PET-OMat-S (machine-learned potential) gives tetragonal Nb3TiCN3 [P4/mmm] (-1% biaxial strain in the (001) plane) a strain energy of 4.559 meV per atom and an avg. in-plane stress (+ = tension) of -6.944 GPa.
r²SCAN+D3(BJ) gives monoclinic GaB3N4 [C2/m] an average distance from the Ga site to its 3 nearest neighbors of 1.781 Å.